Calculated properties

formula; theory; remark; result
isolated Co(ads) on biaxially strained Mo(110) (ε = −1.5%, compressive); transition-state theory on RPBE with r2SCAN+rVV10's prefactor; "not checked against measurements; functionals disagree on its spin"; "rate per path of hopping in the easiest direction (25 °C) 73000 s⁻¹; rate per path of hopping in the easiest direction (100 °C) 2.4e+06 s⁻¹; rate per path of hopping in the easiest direction (250 °C) 1.3e+08 s⁻¹; rate per path of hopping in the easiest direction (400 °C) 1.2e+09 s⁻¹"
a single Ta adatom on Cu(110); transition-state theory on RPBE with r2SCAN+rVV10's prefactor; "the same calculation in r2SCAN+rVV10 missed its lab check on barriers; the adatom is metastable, as it's lower once it enters or rearranges the surface; the prefactor is assumed, and may be tenfold off; only a scale, as the barrier is under 3 kT"; "rate per path of hopping in the easiest direction (25 °C) 5.6e+11 s⁻¹; rate per path of hopping in the easiest direction (100 °C) 8.1e+11 s⁻¹; rate per path of hopping in the easiest direction (250 °C) 1.2e+12 s⁻¹; rate per path of hopping in the easiest direction (400 °C) 1.5e+12 s⁻¹"
Cu/Pd(2 ML)/W(110) (single adatom, pseudomorphic film); transition-state theory on PBEsol with r2SCAN+rVV10's prefactor; "not checked against measurements; the added element's arrangement is assumed"; "rate per path of hopping in the easiest direction (25 °C) 3000 s⁻¹; rate per path of hopping in the easiest direction (100 °C) 200000 s⁻¹; rate per path of hopping in the easiest direction (250 °C) 2.4e+07 s⁻¹; rate per path of hopping in the easiest direction (400 °C) 3.4e+08 s⁻¹"
lone cobalt adatom on a pseudomorphic Au monolayer film on Ru(0001); transition-state theory on RPBE with r2SCAN+rVV10's prefactor; "not checked against measurements; the added element's arrangement is assumed; only a scale, as the barrier is under 3 kT"; "rate per path of hopping in the easiest direction (250 °C) 2e+11 s⁻¹; rate per path of hopping in the easiest direction (400 °C) 3.5e+11 s⁻¹"
Au adatom on Ti(0001); transition-state theory on RPBE with PBEsol's prefactor; "the same calculation in r2SCAN+rVV10 missed its lab check on barriers; only a scale, as the barrier is under 3 kT"; "rate per path of hopping in the easiest direction (250 °C) 1.8e+11 s⁻¹; rate per path of hopping in the easiest direction (400 °C) 2.9e+11 s⁻¹"
Cu adatom on Ta(110); transition-state theory on r2SCAN+rVV10; this method missed its lab check on barriers; "rate per path of hopping in the easiest direction (25 °C) 5.2e+06 s⁻¹; rate per path of hopping in the easiest direction (100 °C) 6.2e+07 s⁻¹; rate per path of hopping in the easiest direction (250 °C) 1e+09 s⁻¹; rate per path of hopping in the easiest direction (400 °C) 5e+09 s⁻¹"
a single Ag adatom on Co(0001); transition-state theory on RPBE; "the same calculation in r2SCAN+rVV10 missed its lab check on barriers; only a scale, as the barrier is under 3 kT"; "rate per path of hopping in the easiest direction (25 °C) 2.4e+11 s⁻¹; rate per path of hopping in the easiest direction (100 °C) 3.2e+11 s⁻¹; rate per path of hopping in the easiest direction (250 °C) 4.3e+11 s⁻¹; rate per path of hopping in the easiest direction (400 °C) 5.2e+11 s⁻¹"
a single Mn adatom on Ir(111); transition-state theory on RPBE with r2SCAN+rVV10's prefactor; the same calculation in r2SCAN+rVV10 missed its lab check on barriers; "rate per path of hopping in the easiest direction (25 °C) 2.5e+09 s⁻¹; rate per path of hopping in the easiest direction (100 °C) 1e+10 s⁻¹; rate per path of hopping in the easiest direction (250 °C) 4.8e+10 s⁻¹; rate per path of hopping in the easiest direction (400 °C) 1.2e+11 s⁻¹"